Computed values

Formula, Method, Remark, Thermochemical threshold at 0 K [eV]
EI fragmentation SnCl2(CO) + e⁻ → [CO]⁺ + SnCl2 + 2e⁻ (gas phase), CCSD(T)//ωB97X-D3(BJ), not checked against measurements, 14.16